Computed values

* As2S2Se (P21/c, monoclinic), ultrathin sheet, 2-layer-thick film: r²SCAN+D3(BJ) hole conductivity effective mass (directional harmonic mean) 2.328 m0
* CuSe2Cl (P21/c, monoclinic), ultrathin sheet, 2-layer-thick film: DFT-LDA hole conductivity effective mass (directional harmonic mean) 0.931 m0
* Ga3PAsSb (Cmc21): WC (remark: doubtful: the gap is so narrow that the bands may be inverted) hole conductivity effective mass (directional harmonic mean) 0.071 m0
* CdHgZn2Se4 (Pm, monoclinic): GAM (remark: doubtful: the gap is so narrow that the bands may be inverted) hole conductivity effective mass (directional harmonic mean) 0.088 m0
* tin monoxide (SnO) (Pca21, orthorhombic), ultrathin sheet, 2-layer-thick film: vdW-DF hole conductivity effective mass (directional harmonic mean) 3.500 m0
* CoRhAs2P2 (Pc, monoclinic): WC (remark: doubtful) hole conductivity effective mass (directional harmonic mean) 0.626 m0
* ZnCdHgO3 (C2/m, monoclinic): BEEF-vdW (remark: doubtful: the gap is so narrow that the bands may be inverted) hole conductivity effective mass (directional harmonic mean) 1.067 m0
* Sr4SeTe3 (Cmmm, orthorhombic): HSEsol hole conductivity effective mass (directional harmonic mean) 0.371 m0
* SnHg3S4 (I-42m, tetragonal): r²SCAN+SOC (remark: doubtful) hole conductivity effective mass (directional harmonic mean) 0.928 m0
* MgNiO3 (R-3, rhombohedral): HSE06 hybrid DFT (remark: doubtful) hole conductivity effective mass (directional harmonic mean) 1.499 m0
* CaZnPH (R-3m, rhombohedral): r2SCAN meta-GGA hole conductivity effective mass (directional harmonic mean) 0.322 m0
* Hf2Ni2AlSb (I-42d, tetragonal): EV93 hole conductivity effective mass (directional harmonic mean) 0.896 m0
* MgAg2SiSSe3 (Cm): r2SCAN meta-GGA hole conductivity effective mass (directional harmonic mean) 0.826 m0
* RaMgPH (P3m1, trigonal): r2SCAN meta-GGA hole conductivity effective mass (directional harmonic mean) 0.848 m0
* Ca2CdAsSb (Cmc21, orthorhombic): DFT (PBEsol) hole conductivity effective mass (directional harmonic mean) 0.271 m0, Voigt–Reuss–Hill shear modulus 25.28 GPa, VRH Young's modulus 63.49 GPa, Poisson's ratio (Voigt–Reuss–Hill average) 0.256, vL (polycrystal) 4.004 km s⁻¹
* Pb3CdS2Se2 (R-3m): r²SCAN+rVV10 hole conductivity effective mass (directional harmonic mean) 0.331 m0